DFT results

## In3WTi4 (space group #123)
MACE-MPA-0 (machine-learned potential) results
heat of formation: -0.2 eV atom⁻¹

## Ag3Ni2Y3 (space group #189)
PBEsol results
heat of formation: -0.4 eV atom⁻¹